Computed values

formula	system	method	remark	adsorption energy E_ads (negative = exothermic) [eV]
EtSH adsorbed on bare Si0.5Ge0.5(100), with buckled dimers (p(2×2))	coverage 0.82 per nm², intact	ωB97M-V//r²SCAN+rVV10	the same calculation in r2SCAN+rVV10 missed its lab check; one random arrangement of the alloy	-1.41